transition-state theory on optB88-vdW//r²SCAN+rVV10 gives MoO2Cl2 adsorbed on a full inhibitor layer of methanesulfonic acid (bound by MeSO3H + OH* → CH3SO3* + H2O; 3.4 per nm²) on amorphous SiO2 with 4.1 OH per nm² (1.45 nm² cell) (remark: not checked against measurements; one patch of a glass that a learned potential made; the slab has a lower form; with estimated vibrations) an Arrhenius activation energy for molecular desorption (400 °C) of 0.56 eV, a log10 of the rate coefficient for molecular desorption in s⁻¹ at 250 °C of 11.0, a log10 of the rate coefficient for molecular desorption in s⁻¹ at 400 °C of 12.3 and a log10 of the rate coefficient for molecular desorption in s⁻¹ at 550 °C of 13.0.
HSE06 predicts that copper at the hafnium position (CuHf) in monoclinic hafnia [P2₁/c] (charge 0, spin 1/2, about C1 symmetry, nucleus: O with 2 Hf at 2.06 to 2.09 Å and 1 O at 2.35 Å, with the most spin) (remark: a lower, rearranged state exists) has a p-orbital spin population in the atom's PAW sphere of 0.633 electrons.
PBEsol ΔSCF on r²SCAN+rVV10 geometries gives a C atom (bonded to 2 F, and to Si and Co of the surface) of intact adsorbed CF2 on clean Si-Co-Si trilayer-terminated CoSi₂(111) (at a coverage of 0.91/nm²) (remark: not checked against measurements; at best metastable, as a reacted form is lower) a C 1s binding energy shift relative to C bonded to 2 F in gas-phase CF₂, with the work function of the adsorbate-free surface added of -6.16 eV.
RPBE//rev-vdW-DF2 predicts that the reaction SiF3N(CH3)2* → SiF2N(CH3)2* + F* on Co/Si-terminated CoSi(100) (remark: not checked against measurements) has a reaction energy for separately adsorbed reactants and products of -0.66 eV.
r²SCAN+rVV10//rev-vdW-DF2 predicts that the OCFO adsorbate on Cu(111) (remark: the same calculation in rev-vdW-DF2 missed its lab check) has a formation energy ΔEf with respect to gaseous H₂O, CH₄, HF and H₂ of 1.75 eV.
transition-state theory with Eckart tunneling on r²SCAN-D4//ωB97X-D3(BJ) gives gas-phase protolytic ligand exchange between TiF₄ and (CH₃)₃CNH₂ forming Ti((CH₃)₃CNH)F₃ and HF (remark: the same calculation in ωB97M-V missed its lab check on rates) a common logarithm of the high-pressure limiting rate coefficient in cm³ molecule⁻¹ s⁻¹ at 100 °C of -22.6, a common logarithm of the high-pressure limiting rate coefficient in cm³ molecule⁻¹ s⁻¹ at 200 °C of -20.9, a common logarithm of the high-pressure limiting rate coefficient in cm³ molecule⁻¹ s⁻¹ at 300 °C of -19.8 and a common logarithm of the high-pressure limiting rate coefficient in cm³ molecule⁻¹ s⁻¹ at 400 °C of -19.0.
RPBE//r²SCAN+rVV10 predicts that the reaction Zr(py)* + pyridine(g) → Zr(py)2* (py = pyridine) at a top Zr atom (originally bonded to already come out onto the surface, 6.4 Å from its site, and has 6 F) on fluorinated m-ZrO₂(-111) with 18.0 F/nm² (on a reconstructed surface, cell area 1.33 nm²) (remark: not checked against measurements; crowded by its periodic images; includes a rearrangement of the surface; the surface has many rebuilt forms, and lower ones may exist; the surface is metastable, as it has a lower form) has a reaction energy of the ligand's uptake of -0.45 eV.
PBEsol on r²SCAN+rVV10 geometries gives a (001) superlattice of anatase TiO2 and SiO2 (3 and 1 cation planes in turn, stress-free, space group C2, the ideal anatase cell's axes a ≤ b) (remark: not checked against measurements) an average BEC of O along a of -2.66 e, an average Born effective charge of O along the b axis of -2.66 e and a mean oxygen Born dynamical charge along c of -2.34 e.
r²SCAN+rVV10//rev-vdW-DF2 gives the reaction MoO2(NH)Br2* → MoO2Br2* + NH* on Mo/N-terminated β-Mo2N(001) (remark: the same calculation in rev-vdW-DF2 missed its lab check) a forward activation barrier from the adsorbed reactant of 1.36 eV.
ωB97X-D3(BJ) gives gaseous Zr(OMe)4 (name: tetramethoxozirconium) a center–ligand internuclear distance R(Zr–O) of 1.932 angstrom, a minimum O-Zr-O angle of 109 deg and a largest O–Zr–O bond angle of 110 deg.
LAK on r²SCAN geometries gives an H atom (of a hydroxyl; nearest O at 0.991 and 1.71 Å; its O has Ga at 1.87 Å (which has 4 O), In at 2.21 Å (6 O)) at interstitial H (charge +1; as a hydroxyl; nearest metals Ga at 2.4 Å, Ga at 2.5 Å, In at 2.5 Å, In at 2.6 Å and Zn at 3.3 Å) in amorphous InGaZnO4 (remark: such values missed their lab check, which had only other elements; a learned potential made the glass) a ²H C_Q of 0.207 MHz and a ηQ of 0.14.
RPBE ΔSCF on r²SCAN+rVV10 geometries gives a Br atom (bonded to 3 Ru of the surface) of adsorbed atomic Br on adsorbate-free Ru (0001) facet (at a coverage of 0.99/nm²) (remark: not checked against measurements) a Br 3d5/2 core-electron binding energy shift (ΔCEBE) relative to Br bound to H in an isolated HBr molecule once the adsorbate-free substrate's work function is added of -3.09 eV.
transition-state theory on optB88-vdW//r²SCAN+rVV10 gives HfCl4 adsorbed on a full inhibitor layer of butanethiol (bound by BuSH → C4H9S* + H*; 2.5 per nm²), less one molecule per cell, on TiC(100) (clean surface) (surface cell area 1.21 nm², p = 10 Pa) (remark: not checked against measurements; with estimated vibrations) a log10 of the equilibrium fractional coverage of the molecular (non-dissociated) precursor state at 250 °C, ignoring its reactions of 0.0.
B2GP-PLYP-D3(BJ)//ωB97X-D3(BJ) predicts that dissociative electron attachment to gas-phase MoCl(OH) forming OH⁻ and MoCl (remark: not checked against measurements) has a thermodynamic threshold energy at 0 K of 2.35 eV.
HSE06-D3(BJ)//r²SCAN+rVV10 predicts that the etch step (*Ge)2(*SiH)GeH + Cl(g) → (*Ge)2(*SiH)Ge• + HCl(g) (Cl• taking H) on dimerized Si₀.₅Ge₀.₅(100)-(2×1) with all dimer atoms singly capped by hydrogen (cell area 1.22 nm²) (remark: not checked against measurements; one random arrangement of the alloy; without the halogen atom's spin-orbit coupling) has a ΔE (separated reactants → separated products) of -1.41 eV and a ΔE_rxn from isolated reactants to adsorbed products (before desorption) of -1.67 eV.
r²SCAN+rVV10//rev-vdW-DF2 gives CH₂CCHC* dissociation to CHCCHC* + H* at the (0001) surface of cobalt (remark: not checked against measurements) a reaction energy for separately adsorbed reactants and products of -0.63 eV.
r²SCAN+rVV10 predicts that ZnEt2 adsorbed on bare NiSi(010), in the setting Pnma, whose b is the shortest axis (coverage 0.44 per nm², intact) (remark: the thin slab distorts; the surface is metastable, as it has a lower form; at best metastable, as a reacted form is lower in r2SCAN+rVV10) has a shortest bond length between an Zn atom of the adsorbate and an Ni atom of the surface of 2.40 angstrom, a shortest bond length between an Zn atom of the adsorbate and an Si atom of the surface of 2.51 angstrom, a shortest bond length between an C atom of the adsorbate and an Ni atom of the surface of 2.17 angstrom, a largest Δr(Zn–C) upon adsorption of 0.195 angstrom and a largest Δd(C-C) on adsorption of -0.018 angstrom.
r²SCAN+rVV10 gives initially clean Mo(110) after adsorption of 14.3 H atoms per nm² (0.84 nm² supercell) a back bonds broken per computational cell of 0.0.
r²SCAN on r²SCAN+rVV10 geometries gives a Br atom (bonded to Hf, and to Al of the surface) of intact adsorbed HfBr4 on a-Al₂O₃ with OH coverage of 7.2 nm⁻² (at a coverage of 0.90/nm²) (remark: one small patch, and a learned potential made the glass; the surface is metastable, as it has a lower form; a bond of the surface opens) a Br Bader charge (ground state) of -0.69 e, an atoms-in-molecules (AIM) charge on Br with the core vacancy present and its charge counted of 0.04 e and an adsorbate's uptake of Bader electrons in response to core ionisation (overstates the charge transfer) of 0.15.
rev-vdW-DF2//r²SCAN+rVV10 gives the etch reaction CoCl2(s) + 2 C2H6(g) → Co(C2H5)2(g) + 2 HCl(g) of bulk CoCl2 [R-3m] (remark: only r2SCAN+rVV10 has a lab check's verdict; another spin state is close in energy) a total reaction energy per atom removed of 5.11 eV.
HSE06 gives a complex of aluminum at the titanium position and an oxygen vacancy defect (AlTi–VO) in rutile titanium dioxide [P4₂/mnm] (charge 0, spin 1/2, about C1 symmetry, nucleus: Ti with 6 O at 1.91 to 2.01 Å, 3.54 Å from the atom with the most spin) (remark: hardly checked against measurements for such a metal; much of the isotropic part may be the PAW potential's error; the orbital term is left out, and may be large) a ⁴⁷Ti Fermi contact term a_iso of -3.67 MHz.
r2SCAN predicts that cubic niobium nitride [Fm-3m] (stretched along [110], otherwise unconstrained) (remark: this method missed its lab check; in r2SCAN the structure is unstable, or nearly so, even before it's strained; earlier instabilities weren't tested) has an ideal tensile strength (ITS, first local maximum in true stress) of 12.3 GPa and a ratio of theoretical strength to Young's modulus (σth/E) of 0.055.
PBEsol ΔSCF on r²SCAN+rVV10 geometries gives an F atom (bonded to C; F-C 1.34 Å; one of 3 alike) of gaseous hexafluoroacetylacetone (enol) (Hhfac) (one molecule in free space) a F 1s core ionization energy (vacuum-level reference, calibrated using one measured peak) of 694.49 eV and a F 1s binding energy shift relative to F bonded to H in gas-phase HF of 0.18 eV.
r²SCAN on HSE06 geometries gives an arsenic vacancy defect (VAs) in gallium arsenide (charge +2, spin 1/2, about C3v symmetry, nucleus: Ga with 4 As at 2.45 to 2.48 Å, 3.82 Å from the atom with the most spin, mean of 3 alike) (remark: this charge is never the stable one; the isotropic part lacks core polarization; in a test radical the isotropic part was over 25% off the all-electron value) an isotropic hyperfine parameter a(⁶⁹Ga) of 18.1 MHz and a Ga-69 dipolar hyperfine constant A_dip (A∥ = A_iso + 2A_dip) of 1.86 MHz.
scalar-relativistic PBE0 gives the Na + Pb system (two neutral atoms in free space) (most stable electronic state found, E = 0 for the dissociated atoms) (remark: not checked against measurements; lacks spin-orbit coupling, which matters here) an interatomic potential energy U(r) at r = 2.6 Å of -0.882 eV.
r²SCAN+rVV10 gives CH₃ adsorbed on the clean W(110) surface (adsorbed as the whole molecule, 0.88 per square nanometre) (remark: this method missed its lab check) an adsorption energy E_ads (negative = exothermic) of -2.75 eV.
LDA predicts that rock salt Al0.67Sc0.33N with Si on 6.25% of the cation sites and compensating vacancies on 2.08% of the cation sites (stress-free, one quasi-random Al28Sc16Si3N48 cell) (remark: not checked against measurements) has a unit-cell edge length a of 4.168 angstrom.
DD-PBE0 gives the V_O-2H complex in a-InZnO with In:Zn = 5:1 (EF = EC, with ½O₂ and ½H₂ as reference states) (remark: a learned potential made the glass; not checked against measurements) a formation energy standard deviation among defect sites, charge +2 of 0.36 eV and a formation energy standard deviation among defect sites, charge 0 of 0.40 eV.
LDA gives m-phase Hf₀.₅Zr₀.₅O₂ (P21/c) with a silicon content of 6.25% of all cations (on a (111) polar-phase template at -1% epitaxial strain, in its own energetically favored orientation, one Hf₁₅Zr₁₅Si₂O₆₄ quasirandom configuration) (remark: not checked against measurements; the monoclinic phase is strongly distorted) an energy relative to the polar o-phase (Pca2_1) film of 8.0 meV per formula unit.
r²SCAN-D4//ωB97X-D3(BJ) gives the gas-phase dissociative electron attachment e⁻ + Sn(allyl)Me3 → SnMe3 + allyl⁻ (remark: not checked against measurements) a thermodynamic threshold energy at 0 K of 1.68 eV.
transition-state theory on ωB97M-V//r²SCAN+rVV10 gives the reaction C4H9S* → C4H8 + S* + H* at a full inhibitor layer of butanethiol (bound by BuSH + OH* → C4H9S* + H2O; 3.1 per nm²) on amorphous Ta₂O₅ with 4.7×10¹⁴ OH/cm² (surface cell area 1.27 nm²) (remark: r2SCAN+rVV10 missed its lab check on layers' densities and losses; one patch of a glass that a learned potential made; the slab has a lower form) an Arrhenius activation energy of the forward reaction at 250 °C of 2.11 eV, a base-10 logarithm of the forward rate constant in s⁻¹ at 250 °C of -7.2, a log10(k_−1/s⁻¹) for the reverse step at 250 °C of 4.9, an Arrhenius activation energy for product desorption into the gas phase at 250 °C of 0.43 eV and a log10 of the desorption rate constant of the gaseous product in s⁻¹ at 250 °C of 12.1.
r²SCAN+rVV10 predicts that magnesium and tungsten co-doped Hf₀.₅Zr₀.₅O₂, monoclinic P21/c polymorph, 3.12% and 3.12% of cation sites respectively (σ = 0, single SQS configuration, Hf₁₅Zr₁₅MgWO₆₄) has a mean BEC of Mg of 2.38 e, a mean BEC of Hf of 5.20 e, a mean BEC of Zr of 5.26 e, a mean BEC of W of 6.74 e and a mean BEC of O of -2.59 e.